DFT results

With r2SCAN, we obtain for a substitutional lithium impurity at the zirconium site in baddeleyite (zirconia) (C1 geometry, q = -3) a shortest Li–O bond length at the defect of 1.946 angstrom and a net μ_spin of 0 μB.